Simulation summary

Ge5SiN8 (space group I-4) by LAK (remark: doubtful) -> orientationally averaged effective hole mass (harmonic average) 1.497 m₀